Relaxed structures from a DFT study of interstitial Si at the 90° Shockley partial in Si (Fd-3m)

They can include metastable forms and reference structures, such as a clean host or a free molecule. Learned potentials proposed many of the starting structures, and made any amorphous part.

The defect in the dipole's cell (Si577, charge -2), relaxed in r2SCAN:
577
Lattice="18.8433 -18.9121 -0.0004 21.0148 18.9121 -0.0003 0 0 15.3992" pbc="T T T"
Si 16.452 -12.992 0.03
Si 23.083 -12.996 0.044
Si 18.667 -12.208 0.031
Si 25.254 -12.161 0.043
Si 11.935 -9.852 0.02
Si 25.218 -9.83 0.002
Si 7.477 -6.668 0.04
Si 9.704 -5.794 0.039
Si 30.745 5.734 0.005
Si 32.946 6.67 0.026
Si 26.258 9.046 0.005
Si 28.499 9.843 0.023
Si 21.754 12.208 0.019
Si 17.335 13.005 0.004
Si 23.971 12.992 0.034
Si 17.238 15.356 0.027
Si 21.011 -16.155 0.083
Si 16.546 -15.355 0.06
Si 9.695 -3.377 0.062
Si 5.07 -2.752 0.092
Si 37.91 -0.39 0.11
Si 35.627 0.402 0.106
Si 35.343 2.769 0.065
Si 8.65 2.9 0.128
Si 30.712 3.235 0.083
Si 4.343 3.565 0.093
Si 23.874 15.353 0.067
Si 19.414 16.166 0.051
Si 4.749 -0.395 0.242
Si 2.496 0.401 0.16
Si 9.097 0.621 0.526
Si 30.546 0.5 1.154
Si 11.361 0.632 1.429
Si 15.732 -0.396 1.711
Si 13.143 -3.477 1.828
Si 15.44 -2.742 1.833
Si 28.669 -0.611 1.819
Si 22.336 -0.39 1.843
Si 17.988 0.395 1.79
Si 24.567 0.401 1.85
Si 18.279 2.744 1.835
Si 11.776 2.915 1.789
Si 13.99 3.601 1.813
Si 13.106 -12.982 1.95
Si 15.327 -12.192 1.95
Si 21.935 -9.855 1.926
Si 15.3 -9.828 1.921
Si 28.52 -9.79 1.881
Si 24.128 -9.051 1.924
Si 10.812 -9.034 1.945
Si 17.525 -9.049 1.918
Si 30.731 -6.78 1.881
Si 17.552 -6.689 1.885
Si 24.136 -6.713 1.896
Si 13.079 -5.857 1.878
Si 19.779 -5.903 1.887
Si 26.335 -5.946 1.881
Si 32.879 -5.885 1.897
Si 26.387 -3.617 1.87
Si 19.878 -3.546 1.86
Si 32.796 -3.517 1.898
Si 28.596 -2.931 1.871
Si 22.105 -2.743 1.869
Si 24.952 2.738 1.878
Si 20.516 3.547 1.858
Si 27.256 3.473 1.884
Si 27.347 5.849 1.905
Si 14.053 5.94 1.851
Si 20.632 5.906 1.88
Si 29.618 6.597 1.923
Si 16.257 6.712 1.866
Si 22.868 6.694 1.896
Si 9.688 6.806 1.87
Si 29.613 9.005 1.943
Si 16.275 9.059 1.889
Si 22.901 9.057 1.917
Si 11.905 9.817 1.878
Si 25.134 9.839 1.932
Si 18.476 9.857 1.905
Si 18.436 12.212 1.927
Si 20.637 13.003 1.943
Si 17.693 -16.145 1.988
Si 19.89 -15.355 1.998
Si 19.783 -13 1.961
Si 21.979 -12.206 1.962
Si 10.824 -6.63 1.952
Si 6.322 -5.895 1.969
Si 6.249 -3.521 2.003
Si 34.982 -2.767 1.959
Si 8.468 -2.652 2.021
Si 39.011 0.406 2.026
Si 5.446 2.768 2.027
Si 34.201 3.571 1.992
Si 7.571 3.664 2.04
Si 7.511 5.996 1.973
Si 25.109 12.21 1.955
Si 20.533 15.36 1.971
Si 22.733 16.148 1.993
Si 1.41 -0.403 2.062
Si 34.585 -0.436 2.057
Si 31.982 2.689 2.062
Si 5.822 0.421 2.187
Si 8.096 -0.313 2.382
Si 32.376 0.397 2.506
Si 12.37 -0.304 3.426
Si 14.66 0.407 3.609
Si 12.02 -2.647 3.743
Si 19.052 -0.4 3.733
Si 14.994 2.751 3.731
Si 10.774 3.764 3.74
Si 18.634 -9.844 3.848
Si 20.846 -9.053 3.847
Si 14.166 -9.048 3.842
Si 27.419 -9.044 3.81
Si 14.192 -6.669 3.809
Si 20.869 -6.697 3.817
Si 27.416 -6.724 3.805
Si 29.637 -6.047 3.802
Si 16.444 -5.902 3.805
Si 23.079 -5.897 3.819
Si 29.635 -3.743 3.795
Si 16.54 -3.54 3.768
Si 23.172 -3.544 3.797
Si 18.797 -2.753 3.782
Si 25.385 -2.759 3.794
Si 25.596 -0.409 3.783
Si 27.822 0.328 3.756
Si 21.296 0.408 3.773
Si 28.365 2.653 3.809
Si 21.598 2.758 3.787
Si 17.216 3.542 3.76
Si 23.862 3.542 3.805
Si 17.323 5.9 3.787
Si 23.975 5.904 3.821
Si 10.781 6.07 3.782
Si 13 6.748 3.782
Si 19.54 6.698 3.805
Si 26.234 6.664 3.833
Si 13 9.069 3.802
Si 19.571 9.057 3.826
Si 21.788 9.846 3.843
Si 15.188 9.869 3.804
Si 15.145 12.214 3.813
Si 21.015 -16.153 3.927
Si 16.561 -15.351 3.912
Si 16.458 -12.989 3.878
Si 23.086 -12.992 3.893
Si 18.671 -12.204 3.881
Si 25.257 -12.156 3.892
Si 11.929 -9.853 3.87
Si 25.224 -9.823 3.852
Si 7.476 -6.667 3.888
Si 9.704 -5.793 3.888
Si 9.694 -3.377 3.911
Si 5.072 -2.753 3.937
Si 31.755 -2.833 3.896
Si 35.367 2.762 3.905
Si 30.71 3.384 3.923
Si 4.346 3.568 3.94
Si 30.717 5.791 3.883
Si 32.949 6.663 3.877
Si 26.259 9.045 3.855
Si 28.5 9.843 3.868
Si 21.755 12.207 3.864
Si 17.336 13.004 3.855
Si 23.972 12.992 3.882
Si 17.238 15.353 3.884
Si 23.876 15.352 3.912
Si 19.417 16.163 3.896
Si 37.951 -0.389 3.953
Si 2.502 0.402 3.987
Si 35.689 0.401 3.952
Si 8.65 2.9 3.978
Si 4.753 -0.395 4.079
Si 31.302 -0.573 4.377
Si 9.095 0.622 4.376
Si 11.357 0.632 5.278
Si 29.073 -0.587 5.479
Si 15.73 -0.395 5.564
Si 17.988 0.396 5.647
Si 11.775 2.914 5.639
Si 28.52 -9.789 5.732
Si 30.734 -6.773 5.733
Si 17.552 -6.692 5.735
Si 24.163 -6.688 5.745
Si 13.079 -5.855 5.728
Si 19.783 -5.901 5.739
Si 26.368 -5.913 5.73
Si 26.43 -3.574 5.717
Si 13.14 -3.475 5.678
Si 19.887 -3.543 5.712
Si 28.649 -2.883 5.706
Si 15.438 -2.741 5.684
Si 22.12 -2.739 5.723
Si 22.368 -0.386 5.706
Si 24.613 0.403 5.727
Si 18.279 2.745 5.685
Si 24.965 2.745 5.731
Si 20.517 3.548 5.712
Si 27.274 3.475 5.748
Si 13.988 3.602 5.663
Si 14.053 5.941 5.701
Si 20.632 5.907 5.73
Si 16.256 6.717 5.709
Si 22.868 6.694 5.747
Si 9.688 6.806 5.72
Si 16.275 9.064 5.726
Si 11.903 9.822 5.729
Si 17.716 -16.138 5.834
Si 19.908 -15.346 5.846
Si 13.097 -13.017 5.804
Si 19.795 -12.99 5.81
Si 15.322 -12.209 5.799
Si 21.99 -12.194 5.812
Si 15.293 -9.839 5.771
Si 21.949 -9.84 5.776
Si 17.523 -9.055 5.768
Si 10.814 -9.028 5.797
Si 24.144 -9.032 5.773
Si 10.824 -6.625 5.803
Si 32.917 -5.966 5.763
Si 6.32 -5.893 5.817
Si 32.859 -3.637 5.789
Si 34.996 -2.756 5.816
Si 34.189 3.523 5.824
Si 27.34 5.855 5.765
Si 7.511 5.996 5.823
Si 29.599 6.629 5.8
Si 29.609 9.03 5.801
Si 22.9 9.058 5.767
Si 25.134 9.837 5.782
Si 18.478 9.853 5.752
Si 18.441 12.205 5.773
Si 25.109 12.21 5.805
Si 20.641 13 5.789
Si 20.54 15.355 5.815
Si 22.739 16.148 5.838
Si 6.247 -3.52 5.852
Si 8.466 -2.652 5.87
Si 1.446 -0.4 5.9
Si 34.677 -0.399 5.919
Si 39.069 0.416 5.853
Si 31.968 2.656 5.852
Si 5.443 2.769 5.876
Si 7.57 3.664 5.89
Si 5.815 0.421 6.034
Si 32.41 0.324 6.142
Si 8.09 -0.313 6.23
Si 12.363 -0.304 7.276
Si 14.651 0.409 7.457
Si 29.66 -3.714 7.648
Si 16.54 -3.539 7.616
Si 23.208 -3.523 7.645
Si 18.799 -2.75 7.629
Si 25.432 -2.724 7.641
Si 12.017 -2.647 7.593
Si 19.063 -0.398 7.586
Si 25.8 -0.384 7.589
Si 28.153 0.274 7.567
Si 21.316 0.406 7.628
Si 14.991 2.752 7.58
Si 21.604 2.757 7.638
Si 17.212 3.545 7.606
Si 10.773 3.762 7.59
Si 17.321 5.902 7.632
Si 10.78 6.067 7.632
Si 12.998 6.748 7.631
Si 16.47 -12.982 7.727
Si 23.09 -12.988 7.743
Si 18.682 -12.196 7.729
Si 25.26 -12.151 7.742
Si 11.931 -9.851 7.72
Si 18.643 -9.837 7.697
Si 25.23 -9.816 7.702
Si 14.168 -9.048 7.692
Si 20.856 -9.043 7.696
Si 27.424 -9.034 7.661
Si 7.472 -6.66 7.741
Si 14.193 -6.668 7.658
Si 20.885 -6.685 7.666
Si 27.427 -6.712 7.657
Si 29.644 -6.023 7.653
Si 16.445 -5.902 7.654
Si 23.1 -5.879 7.667
Si 9.702 -5.791 7.739
Si 31.809 -2.873 7.732
Si 28.415 2.642 7.662
Si 35.387 2.765 7.749
Si 30.747 3.385 7.748
Si 23.87 3.54 7.659
Si 30.725 5.796 7.729
Si 23.972 5.904 7.675
Si 19.539 6.699 7.654
Si 26.231 6.664 7.693
Si 32.957 6.663 7.728
Si 26.256 9.047 7.71
Si 13.001 9.069 7.651
Si 19.571 9.056 7.676
Si 15.201 9.837 7.662
Si 21.788 9.848 7.692
Si 28.494 9.855 7.725
Si 15.173 12.168 7.681
Si 21.756 12.208 7.714
Si 17.35 12.996 7.702
Si 23.972 12.994 7.731
Si 17.259 15.346 7.729
Si 19.437 16.158 7.744
Si 21.019 -16.15 7.78
Si 16.577 -15.341 7.753
Si 9.691 -3.375 7.762
Si 5.071 -2.751 7.787
Si 38.042 -0.387 7.78
Si 2.505 0.405 7.844
Si 35.826 0.42 7.771
Si 8.647 2.899 7.827
Si 4.349 3.571 7.792
Si 23.876 15.354 7.762
Si 4.754 -0.393 7.933
Si 31.397 -0.587 8.035
Si 9.088 0.62 8.227
Si 11.352 0.631 9.13
Si 15.723 -0.394 9.408
Si 13.139 -3.475 9.527
Si 15.436 -2.741 9.533
Si 29.271 -0.567 9.501
Si 22.438 -0.388 9.534
Si 17.976 0.4 9.486
Si 24.722 0.387 9.541
Si 18.274 2.75 9.532
Si 11.773 2.912 9.489
Si 13.986 3.6 9.513
Si 15.333 -12.2 9.647
Si 15.299 -9.832 9.621
Si 21.954 -9.835 9.625
Si 28.521 -9.791 9.579
Si 10.813 -9.03 9.647
Si 17.529 -9.05 9.617
Si 24.149 -9.023 9.622
Si 30.735 -6.77 9.582
Si 17.557 -6.688 9.583
Si 24.174 -6.676 9.595
Si 32.928 -5.989 9.609
Si 13.078 -5.856 9.578
Si 19.788 -5.896 9.584
Si 26.38 -5.89 9.58
Si 32.874 -3.667 9.636
Si 19.894 -3.537 9.555
Si 26.462 -3.544 9.57
Si 28.689 -2.847 9.573
Si 22.13 -2.734 9.562
Si 24.985 2.738 9.578
Si 27.293 3.45 9.601
Si 20.513 3.551 9.557
Si 27.348 5.838 9.614
Si 14.052 5.939 9.55
Si 20.629 5.91 9.58
Si 29.602 6.625 9.647
Si 16.26 6.703 9.563
Si 22.865 6.697 9.598
Si 9.688 6.805 9.569
Si 16.284 9.044 9.584
Si 29.608 9.029 9.648
Si 22.898 9.061 9.618
Si 11.903 9.824 9.576
Si 25.131 9.843 9.634
Si 18.48 9.85 9.604
Si 18.447 12.203 9.627
Si 20.645 12.999 9.643
Si 17.71 -16.138 9.688
Si 19.904 -15.345 9.698
Si 13.111 -13.007 9.655
Si 19.796 -12.988 9.66
Si 21.992 -12.191 9.661
Si 10.822 -6.626 9.652
Si 6.317 -5.888 9.671
Si 6.244 -3.516 9.704
Si 35.01 -2.77 9.654
Si 8.464 -2.651 9.722
Si 34.825 -0.402 9.697
Si 32.636 0.364 9.679
Si 39.075 0.417 9.724
Si 32.007 2.665 9.665
Si 5.443 2.769 9.729
Si 34.212 3.538 9.671
Si 7.57 3.663 9.74
Si 7.511 5.995 9.673
Si 25.106 12.214 9.656
Si 20.546 15.355 9.67
Si 22.743 16.149 9.692
Si 1.45 -0.398 9.763
Si 5.809 0.42 9.892
Si 8.086 -0.312 10.085
Si 12.364 -0.304 11.126
Si 14.654 0.408 11.307
Si 12.018 -2.647 11.443
Si 31.414 -0.534 11.37
Si 19.061 -0.398 11.41
Si 28.141 0.266 11.45
Si 21.312 0.406 11.432
Si 14.992 2.752 11.43
Si 10.773 3.762 11.44
Si 18.64 -9.839 11.546
Si 25.227 -9.82 11.55
Si 14.167 -9.049 11.542
Si 20.853 -9.046 11.545
Si 27.423 -9.038 11.506
Si 14.193 -6.669 11.507
Si 20.88 -6.688 11.513
Si 27.425 -6.717 11.503
Si 29.643 -6.026 11.506
Si 16.445 -5.902 11.502
Si 23.093 -5.883 11.514
Si 29.661 -3.718 11.507
Si 16.541 -3.539 11.463
Si 23.195 -3.527 11.49
Si 18.8 -2.75 11.472
Si 31.802 -2.846 11.528
Si 25.413 -2.729 11.488
Si 25.784 -0.387 11.488
Si 28.412 2.637 11.539
Si 21.602 2.757 11.477
Si 17.213 3.545 11.46
Si 23.868 3.539 11.496
Si 17.321 5.902 11.491
Si 23.975 5.903 11.519
Si 10.78 6.067 11.481
Si 12.997 6.747 11.48
Si 19.538 6.699 11.507
Si 26.234 6.664 11.536
Si 12.999 9.068 11.5
Si 19.571 9.057 11.53
Si 15.204 9.826 11.512
Si 21.787 9.848 11.546
Si 15.176 12.153 11.528
Si 21.013 -16.152 11.633
Si 16.568 -15.344 11.608
Si 16.467 -12.984 11.579
Si 23.087 -12.99 11.593
Si 18.679 -12.199 11.58
Si 25.258 -12.154 11.591
Si 11.93 -9.853 11.57
Si 7.472 -6.661 11.589
Si 9.702 -5.792 11.589
Si 9.692 -3.376 11.612
Si 5.07 -2.751 11.643
Si 35.803 0.416 11.647
Si 35.375 2.765 11.61
Si 30.746 3.372 11.579
Si 4.345 3.568 11.643
Si 30.726 5.786 11.568
Si 32.956 6.661 11.576
Si 26.257 9.046 11.554
Si 28.496 9.852 11.575
Si 21.754 12.209 11.57
Si 17.348 12.995 11.553
Si 23.971 12.995 11.585
Si 17.257 15.345 11.578
Si 23.874 15.355 11.618
Si 19.434 16.158 11.598
Si 38.025 -0.387 11.65
Si 2.492 0.402 11.712
Si 8.648 2.899 11.678
Si 4.746 -0.394 11.793
Si 9.09 0.62 12.078
Si 11.355 0.631 12.98
Si 15.733 -0.395 13.255
Si 17.992 0.396 13.33
Si 32.462 0.35 13.252
Si 11.774 2.913 13.339
Si 28.517 -9.793 13.428
Si 30.729 -6.778 13.432
Si 17.551 -6.693 13.432
Si 24.14 -6.712 13.444
Si 32.918 -5.989 13.441
Si 13.079 -5.856 13.428
Si 19.781 -5.903 13.433
Si 26.339 -5.95 13.428
Si 32.858 -3.668 13.439
Si 26.371 -3.623 13.415
Si 13.142 -3.476 13.376
Si 19.884 -3.544 13.403
Si 28.574 -2.959 13.424
Si 15.44 -2.741 13.381
Si 22.115 -2.741 13.409
Si 22.353 -0.387 13.366
Si 24.591 0.402 13.35
Si 18.28 2.745 13.382
Si 24.959 2.74 13.422
Si 20.518 3.547 13.404
Si 27.266 3.471 13.449
Si 13.988 3.601 13.363
Si 14.052 5.94 13.401
Si 20.631 5.906 13.429
Si 16.257 6.712 13.421
Si 22.867 6.693 13.445
Si 9.686 6.804 13.418
Si 16.276 9.058 13.448
Si 11.9 9.818 13.426
Si 17.698 -16.142 13.543
Si 13.097 -13.01 13.508
Si 19.787 -12.997 13.512
Si 15.322 -12.207 13.497
Si 21.982 -12.204 13.512
Si 21.938 -9.853 13.475
Si 15.294 -9.838 13.471
Si 17.523 -9.055 13.466
Si 10.812 -9.033 13.498
Si 24.131 -9.05 13.471
Si 10.824 -6.628 13.501
Si 6.32 -5.893 13.521
Si 34.988 -2.769 13.495
Si 28.964 -0.673 13.489
Si 34.678 -0.414 13.517
Si 31.964 2.651 13.506
Si 34.177 3.532 13.527
Si 27.348 5.851 13.458
Si 7.509 5.994 13.522
Si 29.611 6.612 13.5
Si 29.609 9.014 13.495
Si 22.9 9.057 13.468
Si 25.133 9.839 13.481
Si 18.477 9.853 13.457
Si 18.44 12.206 13.481
Si 25.108 12.211 13.506
Si 20.639 13.002 13.497
Si 20.537 15.359 13.526
Si 22.735 16.15 13.548
Si 19.895 -15.353 13.55
Si 6.247 -3.52 13.556
Si 8.466 -2.652 13.572
Si 1.422 -0.401 13.631
Si 39.031 0.409 13.604
Si 5.442 2.768 13.578
Si 7.569 3.663 13.59
Si 5.813 0.42 13.743
Si 8.09 -0.313 13.935
Si 31.04 -0.684 14.689
Si 12.371 -0.304 14.975
Si 14.662 0.407 15.156
Si 29.61 -3.765 15.345
Si 23.159 -3.553 15.346
Si 16.542 -3.538 15.314
Si 31.726 -2.852 15.296
Si 18.799 -2.751 15.325
Si 25.367 -2.774 15.342
Si 12.021 -2.647 15.293
Si 19.055 -0.399 15.271
Si 25.546 -0.421 15.297
Si 27.76 0.29 15.271
Si 21.298 0.408 15.299
Si 14.994 2.751 15.28
Si 21.6 2.757 15.332
Si 17.217 3.541 15.309
Si 23.863 3.54 15.348
Si 10.774 3.764 15.29
Si 17.323 5.899 15.34
Si 10.78 6.07 15.331
Si 12.999 6.748 15.33
Si 12.999 9.068 15.35
Si 18.63 -9.848 15.397
Si 20.842 -9.059 15.395
Si 27.413 -9.054 15.359
Si 14.168 -9.044 15.392
Si 14.196 -6.666 15.357
Si 20.863 -6.702 15.365
Si 27.403 -6.738 15.355
Si 29.622 -6.063 15.361
Si 16.446 -5.899 15.353
Si 23.071 -5.905 15.366
Si 28.363 2.61 15.376
Si 23.975 5.903 15.37
Si 19.54 6.698 15.356
Si 26.233 6.666 15.383
Si 19.571 9.057 15.38
Si 21.788 9.847 15.394
Si 15.19 9.861 15.373
Si 15.149 12.203 15.393
